Simulation summary

At the r2SCAN+D3(BJ)-ATM level, I replacing Se (ISe) in Cu1 Ga1 Mg2 Se4 [I-42m] (sublattice concentration 1/20) shows a net spin moment of the cell of 0.926 μB and a largest spin moment on one atom of 0.238 μB.

At the DFT-PBEsol level, La1 P1 S1 Zn1(11-20) [R-3m] (6.5-Å-thick slab) shows a surface energy of 0.6 J/m2.

According to MS-PBEl, Al1 Ca1 Cu1 Zn1(11-20) [R3m] (8.5-Å-thick slab) has a density of states within about 0.2 eV of the Fermi level of 0.472 states/eV per atom.

At the DFT-PBEsol level, H4 Li4 O1 S3 [Pm] shows a volume of 13 Å³/atom.

According to DFT-r2SCAN, Al1 Cu1 Ni2 [R-3m] has a density of states within about 0.4 eV of the Fermi level of 0.813 states/eV per atom, a spin polarisation near the Fermi level of -39.54 % and a largest spin moment on one atom of 0.562 μB.

At the DFT-PBEsol level, Co2 P2 Zr1(100) [I4/mmm] (5.5-Å-thick slab) shows a mean distance to the nearest neighbour of 2.248 Å, a distance between the film's outermost nuclei of 4.068 Å and a shortest distance between two atoms of 2.115 Å.

At the HSE12 level, BaVRuO6 [P312] (remark: not the ground state) shows a hole mass (harmonic mean over directions) of 1.228 m_e and a largest spin moment on one atom of 1.863 μB.

According to DFT (LDA), a neutral vacant O site (VO) (site 3 of 3) in Li5 Nb1 O5 [C2/c] (pure-element reservoirs, 44-atom supercell) (remark: doubtful: it includes the strain energy of another functional's geometry) has a defect formation energy of 6.5 eV.